Simulation summary

isolated Rh adatom at an Sn-alloyed A-type step edge on Rh(111) (Sn in alternate edge sites)
functional: transition-state theory on r²SCAN+rVV10 with PBEsol's prefactor
remark: this method missed its lab check on barriers; the slab's magnetism may be an artefact; the added element's arrangement is assumed
on-terrace surface-diffusion hopping rate per path at 25 °C: 4.7e+10 s⁻¹